Calculated properties

With PET-OMat-S (machine-learned potential), we obtain for Ge3 Si1 (No. 115) a lowest optical phonon at the zone centre (negative if imaginary) of 88.36 cm⁻¹.

Calculations on C1 N4 Ti5 (No. 12) with MACE-MPA-0 (machine-learned potential) yield a lowest optical phonon at the zone centre (negative if imaginary) of 176.3 cm⁻¹.

With PET-OMAD-S (machine-learned potential), we obtain for Cu5 Hg1 (No. 156) a lowest optical phonon at the zone centre (negative if imaginary) of 22.49 cm⁻¹.

Calculations on manganese selenide (No. 194) with PBE yield a lowest optical phonon at the zone centre (negative if imaginary) of 83.11 cm⁻¹.

With PBE, we obtain for SrTiO3 (R3m) a lowest optical phonon at the zone centre (negative if imaginary) of 122.1 cm⁻¹.

With PBEsol, we obtain for MgZr2N3Br (P4/mmm) a lowest optical phonon at the zone centre (negative if imaginary) of 42.31 cm⁻¹.

With PBE, we obtain for B2 LaMg (No. 221) (under biaxial strain of +1% in the (110) plane, other dimensions fixed) a lowest optical phonon at the zone centre (negative if imaginary) of 185.0 cm⁻¹.

With PET-OMat-S (machine-learned potential), we obtain for a 2D sheet of Mo1 S4 W1 (strained +0.75% along both in-plane axes) a lowest optical phonon at the zone centre (negative if imaginary) of 140.7 cm⁻¹.

With PBE, we obtain for Hg2 Se1 Te1 (No. 156) a lowest optical phonon at the zone centre (negative if imaginary) of 18.24 cm⁻¹.

With PET-OMat-S (machine-learned potential), we obtain for Co1 Ir1 Si2 (No. 4) a lowest optical phonon at the zone centre (negative if imaginary) of 87.37 cm⁻¹.

With PBEsol, we obtain for Si5 Sn3 (No. 25) a lowest optical phonon at the zone centre (negative if imaginary) of 39.41 cm⁻¹.

With PBEsol, we obtain for Th2 Tl1 (No. 140) a lowest optical phonon at the zone centre (negative if imaginary) of 49.53 cm⁻¹.